{"compound": "Nb(110) with 4.9 Cl/nm² on the terrace", "system": "etch step *NbCl2 + *Cl → NbCl3(g) (the Nb is an adatom, and takes Cl from the terrace), surface unit cell of 1.23 nm²", "method": "RPBE//r2SCAN+rVV10", "remark": "not checked against measurements; the open-shell product is less sure", "ΔEr for forming the separated products [eV]": 2.85, "energy change on desorption of the gaseous product [eV]": 2.65}
{"compound": "reaction Ru(dmbd)(CO)3* → Ru(dmbd)(CO)2* + CO* on Ru(0001)", "system": "dmbd: 2,3-dimethylbutadiene", "method": "r2SCAN+rVV10//rev-vdW-DF2", "remark": "this method puts whole depositions too far uphill; a ligand is bound by another atom than usual", "ΔE of reaction with adsorbates at infinite separation [eV]": -0.44}
{"compound": "phosphosilicate glass with one P to eight Si (modelled as Si32P4O74)", "system": "reaction Si-O + HCl → Si-Cl + H-O of one molecule with one Si-O bond, at one 1.63 Å bond picked for a low transition state, with the attacked Si bonded to 4 O, and the leaving O to 2 Si at an angle of 137° to the bond", "method": "r2SCAN on r2SCAN+rVV10 geometries", "remark": "the same calculation in r2SCAN+rVV10 missed its lab check on reaction energies; the glass is a bond-switching model", "ΔE_rxn (vs. free molecule + empty glass, negative = favourable) [eV]": 0.72}
{"compound": "silicon (100)-(2×1) surface in which every dimer carries one OH group and one hydrogen atom (OH always on the same side of the row)", "system": "reaction OH* + aniline → NHPh* + H2O, 1.18 nm² surface unit cell", "method": "rev-vdW-DF2//r2SCAN+rVV10", "remark": "not checked against measurements", "ΔE, separated reactants → adsorbed products [eV]": -0.31, "reaction energy including product desorption, relative to the separated reactants [eV]": 0.28, "gaseous product desorption energy [eV]": 0.59}
{"compound": "CH3C(O)NCH* + O* → CH3C(O)NC* + OH* step on the (0001) surface of Co", "method": "rev-vdW-DF2", "remark": "not checked against measurements", "ΔE of reaction with adsorbates at infinite separation [eV]": 0.03}
{"compound": "elementary step Rh(C2H5)Cl2* → Rh(C2H4)Cl2* + H* at the Al/Rh-terminated (110) surface of RhAl", "method": "optB88-vdW//rev-vdW-DF2", "remark": "this method puts whole depositions too far uphill", "ΔE of reaction with adsorbates at infinite separation [eV]": -0.12}
{"compound": "formation of cyclo[CH2CH2CH2CH2CH2CH2CH2CH]* and H* from cyclo[CH2CH2CH2CH2CH2CH2CH2CH2]* on the Ir(211) facet", "method": "r2SCAN+rVV10//rev-vdW-DF2", "remark": "not checked against measurements", "ΔE of reaction with adsorbates at infinite separation [eV]": -0.85}
{"compound": "MoBr2* + H* → MoBr* + HBr* step on the (321) surface of Mo", "method": "rev-vdW-DF2", "remark": "this method puts whole depositions too far uphill", "ΔE of reaction with adsorbates at infinite separation [eV]": 2.45}
{"compound": "amorphous MoO3, OH coverage 4.1 nm⁻² (native MoOx model)", "system": "reaction O-H* + MoOCl4 → O-MoCl4(OH)*, 1.46 nm² surface unit cell", "method": "HSE06-D3(BJ)//r2SCAN+rVV10", "remark": "not checked against measurements; one patch of a glass that a learned potential made", "ΔE, separated reactants → adsorbed products [eV]": 0.04}
{"compound": "the reaction Mo(N(CH3)2)(NH2)* → Mo(HN(CH3)2)(NH)* on Mo/N-terminated β-Mo2N(001)", "method": "optB88-vdW//rev-vdW-DF2", "remark": "this method puts whole depositions too far uphill", "ΔE of reaction with adsorbates at infinite separation [eV]": 0.94}
{"compound": "amorphous TiO2 with 4.1 OH per nm²", "system": "reaction [C2H5O]* + Ru(EtCp)2 → EtCp* + [C2H5O]Ru(EtCp) (Ru(EtCp)2 = bis(ethylcyclopentadienyl)ruthenium) at a full inhibitor layer of ethanol (bound by EtOH + OH* → C2H5O* + H2O; 4.1 per nm²), less one molecule per cell,, 1.46 nm² cell", "method": "rev-vdW-DF2//r2SCAN+rVV10", "remark": "not checked against measurements; one patch of a glass that a learned potential made; the separated products may be too high", "reaction energy including product desorption, relative to the separated reactants [eV]": 2.36}
{"compound": "the reaction NH3* → NH2* + H* on Rh(111) precovered with 2.0 CH2CHCH2 per nm²", "system": "1.01 nm² cell", "method": "rev-vdW-DF2", "remark": "not checked against measurements", "ΔE of reaction with adsorbates at infinite separation [eV]": 0.00}
{"compound": "AlN(0001), with NH2 on three in four of the top Al atoms and NH3 on the rest", "system": "reaction Mo(cht)(CO)3 → Mo(cht)(CO)2* + CO (Mo(cht)(CO)3 = tricarbonyl(cycloheptatriene)molybdenum), 1.00 nm² cell", "method": "rev-vdW-DF2//r2SCAN+rVV10", "remark": "not checked against measurements; the polar slab has an unscreened field", "ΔE, separated reactants → adsorbed products [eV]": 0.77, "reaction energy including product desorption, relative to the separated reactants [eV]": 0.96, "gaseous product desorption energy [eV]": 0.19}
{"compound": "dissociation of adsorbed TiI into adsorbed Ti and I on Al-terminated Al3Ti(110)", "method": "r2SCAN+rVV10//rev-vdW-DF2", "remark": "this method puts whole depositions too far uphill", "ΔE of reaction with adsorbates at infinite separation [eV]": 0.86}
{"compound": "the reaction CH3C(O)CC(CH3)O* → CH3C(C)O* + CH3CO* on Ru/Si-terminated CsCl-type RuSi(110)", "method": "RPBE//rev-vdW-DF2", "remark": "not checked against measurements", "ΔE of reaction with adsorbates at infinite separation [eV]": 0.81}
{"compound": "hydrogenated a-SiCN containing 21 atom % H (Si46N32C26H28 supercell)", "system": "reaction Si-N + H2O → Si-OH + H-N of one molecule with one Si-N bond, at one 1.79 Å bond picked for a low transition state and for a low product, with the attacked Si bonded to 1 H and 3 N, and the leaving N to 3 Si at angles of 89° and 120° to the bond", "method": "r2SCAN+rVV10", "remark": "this method missed its lab check on reaction energies; the glass is a bond-switching model; this glass's gap and easiest reactions may be those of defects", "ΔE_rxn (vs. free molecule + empty glass, negative = favourable) [eV]": -1.79}
{"compound": "SiHBr* → SiH* + Br* on the Si-terminated NbSi2(10-12) surface", "method": "r2SCAN+rVV10//rev-vdW-DF2", "remark": "not checked against measurements", "ΔE of reaction with adsorbates at infinite separation [eV]": -0.71}
{"compound": "amorphous HfO2 surface with an OH density of 6.7 nm⁻²", "system": "reaction Hf(NEtMe)4 → HfC12H32N4(H)* (in which the surface's O-H bond parts, with what it took from the surface in brackets; Hf(NEtMe)4 = tetrakis(ethylmethylamido)hafnium) at a full inhibitor layer of bis(dimethylamino)dimethylsilane (bound by SiMe2(NMe2)2 + H* → SiC4H12N* + C2H7N; 1.7 per nm²), less one molecule per cell,, 1.19 nm² surface unit cell", "method": "rev-vdW-DF2//r2SCAN+rVV10", "remark": "not checked against measurements; a product has no bond to the surface, and might desorb; one patch of a glass that a learned potential made", "ΔE, separated reactants → adsorbed products [eV]": -1.30}
{"compound": "CH2CHCHCHCHCHCC* → CHCHCHCC* + CH2CHCH* on Cu(111)", "method": "optB88-vdW//rev-vdW-DF2", "remark": "not checked against measurements", "ΔE of reaction with adsorbates at infinite separation [eV]": 1.54}
{"compound": "amorphous SiO2 surface with an OH density of 4.1 nm⁻²", "system": "reaction O-H* + HfI4 → O-HfI3* + HI at a full inhibitor layer of butylphosphonic acid (bound by BuPO3H2 + OH* → PC4H10O3* + H2O; 3.4 per nm²), less one molecule per cell,, 1.45 nm² surface unit cell", "method": "ωB97M-V//r2SCAN+rVV10", "remark": "not checked against measurements; one patch of a glass that a learned potential made; the slab has a lower form", "ΔE, separated reactants → adsorbed products [eV]": -1.11}
{"compound": "Pt(111) with 3.7 F/nm² on the terrace", "system": "etch step *PtF3 + *F → PtF4(g) (the Pt is an adatom, and takes F from the terrace), surface unit cell of 1.07 nm²", "method": "r2SCAN+rVV10", "remark": "not checked against measurements; its electronic state is in doubt; the open-shell product is less sure", "ΔEr for forming the separated products [eV]": 2.83, "energy change on desorption of the gaseous product [eV]": 2.83, "energy cost of releasing the gaseous product from its lowest adsorbed form found [eV]": 3.06}
{"compound": "ScI* + H* → Sc* + HI* on Al3Sc(111) (mixed Al/Sc termination)", "method": "r2SCAN+rVV10//rev-vdW-DF2", "remark": "this method puts whole depositions too far uphill", "ΔE of reaction with adsorbates at infinite separation [eV]": 2.92}
{"compound": "the reaction SiBrI* → SiI* + Br* on Si-terminated tetragonal WSi2(112)", "method": "optB88-vdW//rev-vdW-DF2", "remark": "not checked against measurements", "ΔE of reaction with adsorbates at infinite separation [eV]": -0.32}
{"compound": "clean TiN(100) surface", "system": "reaction Mo(MeCp)(CO)2(NO) → O* + C8H7MoNO2* (Mo(MeCp)(CO)2(NO) = dicarbonyl(methylcyclopentadienyl)(nitrosyl)molybdenum), 1.16 nm² surface unit cell", "method": "optB88-vdW//r2SCAN+rVV10", "remark": "not checked against measurements", "reaction energy before product desorption, relative to the separated reactants, with the surface annealed [eV]": -3.98}